DFT results

r²SCAN shifted to the HSE06 gap predicts that BaTiIrO6 in P312 has a theoretical E<sub>onset</sub> − E<sub>g</sub> of 0.09 eV, a threshold energy for direct absorption of 10 per micrometer of 2.30 eV, an α<sub>dir</sub>(589 nm) of 1.2 per μm and an ideal solar cell efficiency for a 0.5 μm thick absorber with direct absorption only of 19.5 %.